DFT results

Pt migration by the vacancy mechanism in Ni2Al3 (space group P-3m1) (on Al's site, paired with a vacancy of Al) was studied in PBEsol on r2SCAN geometries (remark: the same calculation in r2SCAN missed its lab check; an upper bound), where its diffusion activation energy at constant vacancy concentration equals 0.90 eV.

Within DFT-r2SCAN, vacancy-assisted vanadium migration in rhodium aluminide (RhAl) (space group Pm3̄m, no. 221) (on Al's site, paired with a vacancy of Al) (remark: this method missed its lab check) is found to have a diffusion activation energy at constant vacancy concentration of 2.81 eV.

Within DFT-r2SCAN, vacancy-assisted hafnium migration in Nb₄N₃ (space group I4/mmm, no. 139) (on Nb's site, paired with a vacancy of Nb) (remark: this method missed its lab check) is found to have a diffusion activation energy at constant vacancy concentration of 3.96 eV.

Vacancy-assisted titanium migration in AlSc (space group Pm3̄m, no. 221) (on Al's site, paired with a vacancy of Al) was studied in DFT-r2SCAN (remark: this method missed its lab check; the whole cell distorts, so it may depend on the cell's size; an upper bound), where its diffusion activation energy at constant vacancy concentration equals 3.01 eV.

Within PBEsol on r2SCAN geometries, vacancy-assisted nickel migration in ruthenium monosilicide (RuSi) (space group Pm3̄m, no. 221) (on Si's site, paired with a vacancy of Si) (remark: the same calculation in r2SCAN missed its lab check; may not be converged with the cell's size) is found to have a diffusion activation energy at constant vacancy concentration of 3.14 eV.

Within optB86b-vdW on r2SCAN geometries, vacancy-assisted tungsten migration in tantalum diboride (TaB₂) (space group P6/mmm, no. 191) (on Ta's site, paired with a vacancy of Ta) (remark: the same calculation in r2SCAN missed its lab check) is found to have a diffusion activation energy at constant vacancy concentration of 5.46 eV.

Vacancy-assisted gold migration in vanadium mononitride (VN) (space group P6̄m2, no. 187) (on V's site, paired with a vacancy of V) was studied in optB86b-vdW on r2SCAN geometries (remark: the same calculation in r2SCAN missed its lab check; a structure wasn't relaxed in its final electronic state), where its diffusion activation energy at constant vacancy concentration equals 2.36 eV.

Vacancy-assisted manganese migration in AlTa₂C (space group P6₃/mmc, no. 194) (on Al's site, paired with a vacancy of Al) was studied in PBEsol on r2SCAN geometries (remark: the same calculation in r2SCAN missed its lab check), where its diffusion activation energy at constant vacancy concentration equals 0.96 eV.

Within DFT-r2SCAN, vacancy-assisted lanthanum migration in titanium monosilicide (TiSi) (space group Pnma, no. 62) (on Si's site, paired with a vacancy of Si, axes b < c < a) (remark: this method missed its lab check) is found to have a diffusion activation energy at constant vacancy concentration of 0.76 eV.

Within optB86b-vdW on r2SCAN geometries, Ni migration by the vacancy mechanism in HfC (space group Fm-3m) (on Hf's site, paired with a vacancy of Hf) (remark: the same calculation in r2SCAN missed its lab check; a lower path may be missing) is found to have a diffusion activation energy at constant vacancy concentration of 2.39 eV.

Vacancy-assisted iridium migration in TiRu (space group Pm3̄m, no. 221) (on Ru's site, paired with a vacancy of Ru) was studied in optB86b-vdW on r2SCAN geometries (remark: the same calculation in r2SCAN missed its lab check; an upper bound), where its diffusion activation energy at constant vacancy concentration equals 4.31 eV.

Vacancy-assisted antimony migration in molybdenum disilicide (MoSi₂) (space group I4/mmm, no. 139) (on Si's site, paired with a vacancy of Si) was studied in PBEsol on r2SCAN geometries (remark: the same calculation in r2SCAN missed its lab check; may not be converged with the cell's size), where its diffusion activation energy at constant vacancy concentration equals 0.07 eV.

Os migration by the vacancy mechanism in HfN (space group Fm-3m) (on Hf's site, paired with a vacancy of Hf) was studied in RPBE on r2SCAN geometries (remark: the same calculation in r2SCAN missed its lab check), where its diffusion activation energy at constant vacancy concentration equals 2.37 eV.

Within RPBE on r2SCAN geometries, vacancy-assisted indium migration in cobalt disilicide (CoSi₂) (space group Fm3̄m, no. 225) (on Si's site, paired with a vacancy of Si) (remark: the same calculation in r2SCAN missed its lab check; may not be converged with the cell's size) is found to have a diffusion activation energy at constant vacancy concentration of 0.97 eV.

Within optB86b-vdW on r2SCAN geometries, W migration by the vacancy mechanism in NbSi2 (space group P6222) (on Nb's site, paired with a vacancy of Nb) (remark: the same calculation in r2SCAN missed its lab check) is found to have a diffusion activation energy at constant vacancy concentration of 4.99 eV.

Within optB86b-vdW on r2SCAN geometries, vacancy-assisted titanium migration in iridium monosilicide (IrSi) (space group Pnma, no. 62) (on Ir's site, paired with a vacancy of Ir, axes b < a < c) (remark: the same calculation in r2SCAN missed its lab check; an upper bound) is found to have a diffusion activation energy at constant vacancy concentration of 2.74 eV.

Vacancy-assisted zinc migration in AlMo₃ (space group Pm3̄n, no. 223) (on Mo's site, paired with a vacancy of Mo) was studied in PBEsol on r2SCAN geometries (remark: the same calculation in r2SCAN missed its lab check; an upper bound), where its diffusion activation energy at constant vacancy concentration equals 2.54 eV.

Within DFT-r2SCAN, vacancy-assisted antimony migration in dititanium nitride (Ti₂N) (space group P4₂/mnm, no. 136) (on Ti's site, paired with a vacancy of Ti) (remark: this method missed its lab check; may not be converged with the cell's size) is found to have a diffusion activation energy at constant vacancy concentration of 0.34 eV.

Ca migration by the vacancy mechanism in TiN (space group Fm-3m) (on Ti's site, paired with a vacancy of Ti) was studied in PBEsol on r2SCAN geometries (remark: the same calculation in r2SCAN missed its lab check), where its diffusion activation energy at constant vacancy concentration equals 3.84 eV.

Within optB86b-vdW on r2SCAN geometries, Ir migration by the vacancy mechanism in OsAl (space group Pm-3m) (on Os's site, paired with a vacancy of Os) (remark: the same calculation in r2SCAN missed its lab check; an upper bound) is found to have a diffusion activation energy at constant vacancy concentration of 2.82 eV.

Vacancy-assisted cadmium migration in copper dialuminide (CuAl₂) (space group I4/mcm, no. 140) (on Al's site, paired with a vacancy of Al) was studied in RPBE on r2SCAN geometries (remark: the same calculation in r2SCAN missed its lab check; an upper bound), where its diffusion activation energy at constant vacancy concentration equals 0.44 eV.

Na migration by the vacancy mechanism in NbC (space group Fm-3m) (on Nb's site, paired with a vacancy of Nb) was studied in RPBE on r2SCAN geometries (remark: the same calculation in r2SCAN missed its lab check; the ideal crystal is unstable in this method; an upper bound), where its diffusion activation energy at constant vacancy concentration equals 4.26 eV.

Within RPBE on r2SCAN geometries, titanium-vacancy-assisted migration of titanium-site iron in Ti₂CN (space group I4₁/amd, no. 141) (an ordered alloy) (remark: the same calculation in r2SCAN missed its lab check) is found to have a diffusion activation energy at constant vacancy concentration of 3.23 eV.

Within optB86b-vdW on r2SCAN geometries, vacancy-assisted indium migration in iridium dioxide (IrO₂) (space group P4₂/mnm, no. 136) (on Ir's site, paired with a vacancy of Ir) (remark: the same calculation in r2SCAN missed its lab check) is found to have a diffusion activation energy at constant vacancy concentration of 4.45 eV.